First-principles data

1. Br-substituted cubic ZnS (F-43m) ([Br] = 8.0×10²⁰ cm⁻³, 3.12% of S sites), periodic dopants in the neutral charge state, lattice vectors of the r2SCAN-relaxed undoped host, spin-orbit effects omitted: LAK on r²SCAN geometries (remark: not checked against measurements) number of free electrons per dopant atom 1
2. diffusion of the pair of substitutional Mg and a vacancy on Si sites along the (112)[1-10] symmetric tilt grain boundary in C11b MoSi2: DFT (r2SCAN) (remark: not checked against measurements) segregation energy relative to the same defect in bulk MoSi2 (negative = favourable) -2.33 eV
3. beta-gallia, S_O-H_i, 3-coordinate O site, mean O–Ga bond length 1.91 Å, spin-only moments 0 μB (charge +3) and 1 μB (charge +2): HISS (remark: a lower electronic state was found; one charge is never the lowest (negative U); the pair isn't bound at some charges; one vibration describes it poorly; such values missed their lab check) HR factor, q = +3, starting at the q = +2 geometry 51, effective vibrational energy ħΩ of the charge +3 state along the +3/+2 configuration coordinate 70 meV, effective vibrational energy ħΩ of the charge +2 state along the +3/+2 configuration coordinate 37 meV
4. α-aluminium oxide (R-3c), La_Al-Mg_Al, charge 0, spin 1/2, about C1 symmetry, nucleus: O with 4 Al at 1.86 to 1.99 Å, 2.74 Å from the atom with the most spin: hybrid DFT (HSE06) ¹⁷O Fermi contact term -4.02 MHz, ¹⁷O dipolar hyperfine coupling T (A∥ = a_iso + 2T) -3.92 MHz, nuclear quadrupole coupling constant of ¹⁷O 2.33 MHz, EFG asymmetry (V_xx − V_yy)/V_zz 0.54, net spin within the atom's Voronoi cell 0.021 electrons, PAW-sphere s spin population of the atom 0.001 electrons